Within r2SCAN ΔSCF on r2SCAN+rVV10 geometries, a surface O atom (bonded to Si, and to Ni of the adsorbate; accepting an H bond from O; level with the adsorbate-free surface's top heavy atom) beside the adsorbed product of the step O-H* + Ni(iPr-amd)2 → O-Ni(iPr-amd)* + HiPr-amd (iPr-amd = N,N'-diisopropylacetamidinato) on low-cristobalite SiO$_2$ (101) facet terminated by single silanols at 4.9/nm² (adsorbate coverage of 0.61 per nm²) (remark: its lab check passed, but had no case like this; the product may have lower forms) is found to have a BE(O 1s) relative to E$_{vac}$ of the surface prior to adsorption (single-line experimental calibration) of 536.22 eV, an oxygen 1s core-electron binding energy shift (ΔCEBE) from the same level in the substrate of -1.75 eV, an initial-state part of BE(O 1s) − BE(substrate O 1s) of -0.96 eV and a final-state relaxation term in BE(O 1s) − BE(substrate O 1s) of -0.79 eV.

An O atom (in C6H15O3Ti; bonded to H and Ti, and to Hf of the surface) of the adsorbed product of the step O-Ti(OiPr)3* + H2O → O-Ti(OH)(OiPr)2* + iPrOH (earlier: Ti(OiPr)4 binds at O-H and loses OiPr as iPrOH) on OH-terminated m-HfO$_2$(-111) (terminal OH: 2.3 nm⁻², bridging OH: 2.3 nm⁻²) (adsorbate coverage of 0.76 per nm²) was studied in PBEsol ΔSCF on r2SCAN+rVV10 geometries (remark: its lab check passed, but had no case like this; the product may have lower forms), where its BE(O 1s) relative to E$_{vac}$ of the surface prior to adsorption (single-line experimental calibration) equals 537.21 eV and its oxygen 1s core-electron binding energy shift (ΔCEBE) from the same level in the substrate equals 1.86 eV.

A surface O atom (bonded to H and 2 Zr; accepting an H bond from O, donating an H bond to O; 0.2 Å below the adsorbate-free surface's top heavy atom) beside reacted acetylacetone (enol) (split into C5H7O2 (on Zr) and H (on O)) on monoclinic ZrO$_2$(001) hydroxylated to 7.5 bridged OH groups/nm² (adsorbate coverage of 0.93 per nm²) was studied in HSE06 ΔSCF on r2SCAN+rVV10 geometries (remark: its lab check passed, but had no case like this; other products may be lower), where its BE(O 1s) relative to E$_{vac}$ of the surface prior to adsorption (single-line experimental calibration) equals 536.08 eV and its oxygen 1s core-electron binding energy shift (ΔCEBE) from the same level in the substrate equals 1.03 eV.